Computed values

* SiH3 adsorbed on Co/Si-terminated CoSi(100) precovered with 6.8 CH3 per nm², 1.17 nm² cell: RPBE//rev-vdW-DF2 (remark: the same calculation in rev-vdW-DF2 missed its lab check on clean surfaces) formation energy relative to SiH₄(g) and H₂(g) 0.19 eV, change in adsorbate binding energy from the clean surface (positive = weakened, negative = strengthened) 0.84 eV
* CH₃CHI coadsorbed with acac on Mo(110) (acac preadsorbed at 2.3 nm⁻²), 1.75 nm² cell, acac: acetylacetonate: optB88-vdW//rev-vdW-DF2 (remark: the same calculation in rev-vdW-DF2 missed its lab check on clean surfaces; an adsorbed state may be short-lived; the layer has a lower arrangement that the search missed) ΔE_form with CH₄, HI and H₂ gases as the energy reference 0.88 eV
* SiCl adsorbate on Si-terminated Mo₃Si(110) bearing 8.9 C atoms nm⁻², lateral cell area: 1.35 nm²: r2SCAN+rVV10//rev-vdW-DF2 (remark: the same calculation in rev-vdW-DF2 missed its lab check on clean surfaces; the surface itself rearranges; the layer rearranges into a higher form than its reference, and a lower one may exist; may include a further rebuilding of the surface) ΔE_form with SiH₄, HCl and H₂ gases as the energy reference -0.82 eV
* interstitial O near the interface of amorphous SiO2 on amorphous InGaZnO4 (model 2), 4.0 Å into the amorphous InGaZnO4 from interface 2, bonded to 2 In + 1 Zn at charge +1, bonded to 2 In + 1 Zn at charge -2, Fermi level at the VBM of amorphous InGaZnO4, against O2 molecules: HSE06 (remark: one site in one model; the defect moves or rebonds away from this site; not checked against measurements) E^f (q = +1) -0.68 eV, E^f (q = 0) 0.51 eV
* oxygen adatom on oxygen-precovered ruthenium (101̄5) (11.8 × 10¹⁴ preadsorbed atoms/cm²), lateral cell area: 1.35 nm²: r2SCAN+rVV10//rev-vdW-DF2 (remark: the same calculation in rev-vdW-DF2 missed its lab check on clean surfaces; the layer rearranges into a higher form than its reference, and a lower one may exist; the search may have missed a lower arrangement of the layer) formation energy relative to H₂O(g) and H₂(g) 1.01 eV, change in adsorbate binding energy from the clean surface (positive = weakened, negative = strengthened) 1.84 eV
* CH₃O coadsorbed with acac on Ir(111) (acac preadsorbed at 1.9 nm⁻²), 1.61 nm² cell, acac: acetylacetonate: optB88-vdW//rev-vdW-DF2 (remark: the same calculation in rev-vdW-DF2 missed its lab check on clean surfaces) ΔE_form with CH₄, H₂O and H₂ gases as the energy reference 0.86 eV
* germanium vacancy close to the interface between SiO₂ and Si₀.₅Ge₀.₅(001) strained to the Si lattice constant, interface 2, 6.2 Å on the Si₀.₅Ge₀.₅ side, 2 Ge + 2 Si coordination at the site, EF = EV of Si₀.₅Ge₀.₅, vs. Ge: r2SCAN (remark: one site in one model; not converged with the cell's size; not checked against measurements) E^f (q = +1) 3.57 eV, E^f (q = -1) 3.15 eV, E^f (q = -2) 3.44 eV
* interstitial H near the interface of SiO2 on Si(110), 1.3 Å into the amorphous SiO2 from interface 1, bonded to 2 Si at charge +1, bonded to 1 Si at charge -1, Fermi level at the VBM of Si, against H2 molecules: r2SCAN (remark: one site in one model; its rebonding leaves an atom further out short of a bond; not checked against measurements) E^f (q = 0) 1.32 eV, E^f (q = -1) 1.73 eV
* C on Si's site near the interface of SiO2 on 4H-SiC(11-20), 2.3 Å into the 4H-SiC from interface 1, at a site bonded to 4 C, Fermi level at the VBM of 4H-SiC, against graphite and Si: HSE06 (remark: one site in one model; not checked against measurements) E^f (q = +1) 3.90 eV, E^f (q = 0) 3.56 eV
* Cl on O's site in amorphous InGaZnO4 (cooled at 270 K/ps), at an O site originally bonded to Ga at 1.84 Å, Zn at 2.05 Å, In at 2.14 Å, Zn at 2.18 Å, Fermi level at the conduction band minimum, against ½Cl2 and ½O2: r2SCAN (remark: a learned potential made the glass; not checked against measurements; one site in one model; includes a lasting rearrangement of the glass) defect formation energy E^f[X^q] for q = +1 1.81 eV
* interstitial H2O (molecular or as 2 OH) in a-In-Ga-Zn-O with In:Ga:Zn = 1:4:1, mean of near-void sites, EF at the CBM, against H₂O vapour: DD-PBE0 (remark: a learned potential made the glass; not checked against measurements, and a related check on crystals missed; without dispersion) formation energy, charge 0, as two hydroxyls -0.51 eV, E_f at q = 0, intact molecule -0.20 eV
* interstitial oxygen near the interface between amorphous ZrO₂ and the underlying amorphous Al₂O₃, 5.3 Å from interface 1 on the amorphous ZrO₂ side, Fermi level at the a-ZrO₂ VBM, O₂ molecules as reference, 3 Zr neighbours (q = +2), 3 Zr neighbours (q = -2): r2SCAN (remark: one site in one model; not checked against measurements) E^f (q = 0) 0.18 eV